When GeSn<sub>5</sub>N<sub>8</sub> (space group F-43m, no. 216) (+3% axial strain along [001] at fixed cross-section) is calculated with r2SCAN, the ⟨d<sub>NN</sub>⟩ is 2.076 Å, the distance from germanium to the closest atom in its first coordination shell is 1.995 Å and the longest Ge–X distance (X = first-shell neighbor) is 1.995 Å.